{"formula": "rhombohedral Li₃Mg₅PbBi₃", "sg": "R3m", "xc": "r²SCAN+rVV10", "d_NN(Li–Bi) [Å]": 2.90, "d_NN(Li–Pb) [Å]": 2.90, "d_NN(Mg–Pb) [Å]": 2.91, "d_NN(Mg–Bi) [Å]": 2.92}
{"formula": "tetragonal Sc₅PtAg₄", "sg": "P4/mmm", "xc": "DFT-r2SCAN", "d_NN(Sc–Pt) [Å]": 2.85, "d_NN(Sc–Ag) [Å]": 2.94}
{"formula": "tetragonal Co₄Cu", "sg": "I4/m", "xc": "DFT-r2SCAN", "shortest Co–Co distance [Å]": 2.45, "d_NN(Co–Cu) [Å]": 2.49}
{"formula": "orthorhombic La₄P₃O₄", "sg": "Amm2", "xc": "DFT-r2SCAN", "shortest P–P distance [Å]": 2.16, "d_NN(La–O) [Å]": 2.33}
{"formula": "tetragonal Y₂ScPt₄Ga₃", "sg": "P4̄m2", "xc": "DFT-r2SCAN", "d_NN(Pt–Ga) [Å]": 2.46, "d_NN(Sc–Pt) [Å]": 2.67, "d_NN(Y–Ga) [Å]": 3.12}
{"formula": "monoclinic Cs₂GeOS₂", "sg": "C2/m", "xc": "r²SCAN+rVV10", "d_NN(Ge–O) [Å]": 1.85, "d_NN(Ge–S) [Å]": 2.15, "d_NN(Cs–O) [Å]": 3.38, "d_NN(Cs–S) [Å]": 3.43}
{"formula": "monoclinic ordered GeBr₁.₅Cl₀.₅", "sg": "C2/m", "xc": "r²SCAN+rVV10", "d_NN(Ge–Cl) [Å]": 2.37, "d_NN(Ge–Br) [Å]": 2.54}
{"formula": "tetragonal ordered Mg₀.₅Zn₂.₅Hf₂", "sg": "P4/mmm", "xc": "DFT-r2SCAN", "d_NN(Hf–Zn) [Å]": 2.82, "d_NN(Mg–Zn) [Å]": 2.83}
{"formula": "monoclinic GdDyBr₆", "sg": "C2", "xc": "r²SCAN+rVV10", "d_NN(Dy–Br) [Å]": 2.79, "d_NN(Gd–Br) [Å]": 2.82}
{"formula": "tetragonal BeIn₂Po₄", "sg": "I4̄", "xc": "r²SCAN+rVV10", "d_NN(Be–Po) [Å]": 2.56, "d_NN(In–Po) [Å]": 2.90}
{"formula": "monoclinic Ca₃CuAg", "sg": "P2₁/m", "xc": "DFT-r2SCAN", "shortest Cu–Cu distance [Å]": 2.44, "d_NN(Ca–Cu) [Å]": 2.98, "d_NN(Ca–Ag) [Å]": 3.11}
{"formula": "Ba3Sr4Ca3", "sg": "Pm", "xc": "DFT-r2SCAN", "d_NN(Sr–Ca) [Å]": 3.89, "d_NN(Ba–Sr) [Å]": 4.10, "d_NN(Ba–Ca) [Å]": 4.19, "shortest Ba–Ba distance [Å]": 4.25}
{"formula": "orthorhombic Hf₄MnRu₃", "sg": "Pmmm", "xc": "DFT-r2SCAN", "d_NN(Hf–Mn) [Å]": 2.73, "d_NN(Hf–Ru) [Å]": 2.78}
{"formula": "BaMg3In2", "sg": "C2/m", "xc": "DFT-r2SCAN", "shortest In–In distance [Å]": 2.83, "d_NN(Mg–In) [Å]": 2.91, "d_NN(Ba–In) [Å]": 3.68}
{"formula": "orthorhombic Sc₅PS₄", "sg": "Immm", "xc": "DFT-r2SCAN", "d_NN(Sc–P) [Å]": 2.59, "d_NN(Sc–S) [Å]": 2.61}
{"formula": "Rb3YSb2O6", "sg": "P-3m1", "xc": "DFT-r2SCAN", "d_NN(Sb–O) [Å]": 1.94, "d_NN(Y–O) [Å]": 2.27, "d_NN(Rb–O) [Å]": 3.01}